DFT results

CaMnFeF6 (P42nm) was studied in r²SCAN+U, where its root-mean-square displacement of Ca along one axis at 298 K equals 0.101 Å, its root-mean-square displacement of Mn along one axis at 298 K equals 0.095 Å, its root-mean-square displacement of Fe along one axis at 298 K equals 0.090 Å and its root-mean-square displacement of F along one axis at 298 K equals 0.129 Å. Within r²SCAN, BaAsF5 (Pbcm) is found to have a root-mean-square displacement of Ba along one axis at 298 K of 0.105 Å, a root-mean-square displacement of As along one axis at 298 K of 0.119 Å and a root-mean-square displacement of F along one axis at 298 K of 0.163 Å. Cs2SnS3 (C2/m) was studied in r²SCAN+rVV10, where its root-mean-square displacement of Cs along one axis at 298 K equals 0.182 Å, its root-mean-square displacement of Sn along one axis at 298 K equals 0.143 Å and its root-mean-square displacement of S along one axis at 298 K equals 0.177 Å. La4Ge3S12 (R3c) was studied in r²SCAN, where its root-mean-square displacement of La along one axis at 298 K equals 0.117 Å, its root-mean-square displacement of Ge along one axis at 298 K equals 0.096 Å and its root-mean-square displacement of S along one axis at 298 K equals 0.114 Å. Within r²SCAN, SrSi7N10 (Pc) is found to have a root-mean-square displacement of Sr along one axis at 298 K of 0.147 Å, a root-mean-square displacement of Si along one axis at 298 K of 0.054 Å and a root-mean-square displacement of N along one axis at 298 K of 0.070 Å. CsLuSe2 (R-3m) was studied in r²SCAN+rVV10, where its root-mean-square displacement of Cs along one axis at 298 K equals 0.130 Å, its root-mean-square displacement of Lu along one axis at 298 K equals 0.091 Å and its root-mean-square displacement of Se along one axis at 298 K equals 0.094 Å. Within r²SCAN+U, orthorhombic perovskite ScVO3 is found to have a root-mean-square displacement of Sc along one axis at 298 K of 0.071 Å, a root-mean-square displacement of V along one axis at 298 K of 0.058 Å and a root-mean-square displacement of O along one axis at 298 K of 0.077 Å. Within r²SCAN, Co2Ge (Pnma) is found to have a root-mean-square displacement of Co along one axis at 298 K of 0.073 Å and a root-mean-square displacement of Ge along one axis at 298 K of 0.072 Å. Within r²SCAN, CaTiTeO6 (P-31c) is found to have a root-mean-square displacement of Ca along one axis at 298 K of 0.087 Å, a root-mean-square displacement of Ti along one axis at 298 K of 0.080 Å, a root-mean-square displacement of Te along one axis at 298 K of 0.066 Å and a root-mean-square displacement of O along one axis at 298 K of 0.085 Å. SiTe (Cmc21) was studied in r²SCAN+rVV10, where its root-mean-square displacement of Si along one axis at 298 K equals 0.114 Å and its root-mean-square displacement of Te along one axis at 298 K equals 0.126 Å. CeB4O6(OH)2Cl (Cc) was studied in r²SCAN+U, where its root-mean-square displacement of Ce along one axis at 298 K equals 0.074 Å, its root-mean-square displacement of H along one axis at 298 K equals 0.176 Å, its root-mean-square displacement of B along one axis at 298 K equals 0.075 Å, its root-mean-square displacement of O along one axis at 298 K equals 0.088 Å and its root-mean-square displacement of Cl along one axis at 298 K equals 0.108 Å. Within r²SCAN, tetragonal MnFeAs is found to have a root-mean-square displacement of Mn along one axis at 298 K of 0.090 Å, a root-mean-square displacement of Fe along one axis at 298 K of 0.082 Å and a root-mean-square displacement of As along one axis at 298 K of 0.077 Å.